{"formula": "LaMg4Si3", "sg": "P4/mmm, no. 123", "xc": "r²SCAN+SOC", "ΔH_f [eV/atom]": -0.37}
{"formula": "BiInS2", "sg": "R-3m, no. 166", "xc": "AM05", "shear modulus (VRH average) [GPa]": 24.30, "VRH-averaged elastic modulus E [GPa]": 61.54, "elastic constant C11 [GPa]": 84.54, "elastic constant C12 [GPa]": 25.12, "elastic constant C13 [GPa]": 32.81, "elastic constant C33 [GPa]": 51.89}
{"formula": "HfPdAl2", "sg": "P4/mmm", "case": "on the lattice of HfPdGa2", "xc": "LDA", "density of states N(E) averaged over approximately E_F ± 0.2 eV [states/eV per atom]": 0.417, "mean Fermi speed [10⁵ m/s]": 6.095}
{"formula": "Cu2GeSTe3Zn", "sg": "Cm, no. 8", "case": "ε_[010] = +3.6%, uniaxial", "xc": "r²SCAN", "unit-cell edge length a [Å]": 8.230, "lattice parameter b [Å]": 8.601, "lattice constant c [Å]": 6.992, "density [g/cm3]": 5.607, "⟨d_NN⟩ [Å]": 2.417, "minimum first-shell distance around S [Å]": 2.286}
{"formula": "cubic CTi2", "xc": "PET-OMAD-S (machine-learned potential)", "ΔH_f [eV/atom]": -0.72}
{"formula": "BeLiVO4", "sg": "I-4", "case": "+2.25% biaxial strain in the (100) plane", "xc": "optB88-vdW", "cell volume per atom [Å³ per atom]": 11.4}
{"formula": "Ag2MnSnTe4", "sg": "I-42m, no. 121", "xc": "PBEsol", "lowest zone-center optical phonon frequency (negative if imaginary) [cm-1]": 34.64}
{"formula": "As3GaIn3N", "sg": "P3m1, no. 156", "xc": "r²SCAN", "lowest zone-center optical phonon frequency (negative if imaginary) [cm-1]": 36.52}